First-principles data

We ran ωB97M-V//r²SCAN+rVV10 on the reaction CH3O3S* + H2 → MeSO3H + H* at a full inhibitor layer of methanesulfonic acid (bound by MeSO3H + OH* → CH3SO3* + H2O; 3.4 per nm²) on amorphous SiO2 with 4.1 OH per nm² (1.45 nm² cell) (remark: r2SCAN+rVV10 missed its lab check on layers' densities and losses; one patch of a glass that a learned potential made; the slab has a lower form) and found that its activation energy from the adsorbed state is 1.92 eV, its transition-state energy relative to the separated reactants is 1.79 eV, its final-state energy with products adsorbed, relative to reactants at infinite separation is 0.56 eV, its reaction energy including product desorption, relative to the separated reactants is 1.32 eV and its energy of desorption of the volatile product is 0.77 eV.
We ran HSE06-D3(BJ)//r²SCAN+rVV10 with a ωB97M-V cluster correction on the etch step H2O2(g) → H2O (near the surface, with no covalent bond to it) + O (on its neighbour Si and the site's own Si), with the surface's Si-Si (the named bond) parted (the first reaction of H2O2 near the Si-Si back bond of (*Si)2SiF2; once the site has reacted with 1 HF) on mono-H-terminated Si(100)-(2×1) (one H bonded to each dimer atom) (surface area of 1.18 nm² per cell) (remark: r2SCAN+rVV10 missed its lab check on barriers; another bond may react more easily) and found that its activation barrier relative to the adsorbed state is 1.08 eV, its transition-state energy relative to the separated reactants is 0.78 eV, its Ea,rev is 6.51 eV and its overall energy barrier (largest energy rise from any state to any later state) is 1.08 eV.
We ran r²SCAN+rVV10 on the reaction O-H* + Ru(EtCp)2 → O-Ru(EtCp)* + EtCpH (Ru(EtCp)2 = bis(ethylcyclopentadienyl)ruthenium) on β-Si₃N₄(0001) surface with OH and NH densities of 6.0 and 6.0 nm⁻², respectively (A = 1.50 nm² per cell) (remark: this method missed its lab check on barriers; the slab has a lower form) and found that its activation energy from the adsorbed state is 1.76 eV and its transition-state energy relative to the separated reactants is 0.86 eV.
We ran HSE06-D3(BJ)//r²SCAN+rVV10 on the reaction Si-H* + aniline → Si-NHPh* + H2 on (2×1)-reconstructed Si₀.₅Ge₀.₅(100) with each dimer atom capped by one H (A = 1.22 nm² per cell) (remark: r2SCAN+rVV10 missed its lab check on barriers; one random arrangement of the alloy) and found that its activation energy from the adsorbed state is 1.65 eV and its transition-state energy relative to the separated reactants is 1.14 eV.
We ran optB88-vdW//r²SCAN+rVV10 on the reaction SiMe3(NMe2) → SiMe3* + NMe2* (with further changes of bonds; SiMe3(NMe2) = (dimethylamino)trimethylsilane) on a-HfO₂ with a surface OH coverage of 6.7 per nm² (A = 1.19 nm² per cell) (remark: r2SCAN+rVV10 missed its lab check on barriers; one patch of a glass that a learned potential made) and found that its activation energy from the adsorbed state is 1.48 eV and its transition-state energy relative to the separated reactants is 0.30 eV.
We ran rev-vdW-DF2//r²SCAN+rVV10 on the reaction C5H13O2Si* + H2O → C5H14O2Si + OH* at a full inhibitor layer of trimethoxy(propyl)silane (bound by Si(nPr)(OMe)3 → SiC5H13O2* + CH2O* + ½ H2; 2.0 per nm²) on bare tungsten(110) (A = 1.48 nm² per cell) (remark: r2SCAN+rVV10 missed its lab check on layers' densities and losses; a higher saddle may lie on the way; the reference surface relaxed to a lower form) and found that its activation energy from the adsorbed state is 0.31 eV and its transition-state energy relative to the separated reactants is 0.01 eV.
We ran rev-vdW-DF2//r²SCAN+rVV10 on the reaction C3H9OSi* + H2O → C3H10OSi + OH* at a full inhibitor layer of (dimethylamino)trimethylsilane (bound by SiMe3(NMe2) + H* → SiC3H9* + C2H7N; 2.7 per nm²) on a-Al₂O₃ with a surface OH coverage of 7.2 per nm² (A = 1.11 nm² per cell) (remark: r2SCAN+rVV10 missed its lab check on layers' densities and losses; a higher saddle may lie on the way; one patch of a glass that a learned potential made; other bonds change too; the slab has a lower form) and found that its activation energy from the adsorbed state is 1.21 eV and its transition-state energy relative to the separated reactants is 0.47 eV.